{"compound": "orthorhombic FeTiF8 (iron titanium fluoride)", "space_group": "Pmn21, orthorhombic", "method": "r2SCAN+U+rVV10", "volume per atom [A^3/atom]": 12.2}
{"compound": "IF7", "space_group": "Aea2", "method": "diffusion Monte Carlo on cohesion (with LDA's fixed nodes, against r2SCAN+rVV10)", "DMC correction to the cohesive energy [eV/atom]": -0.19}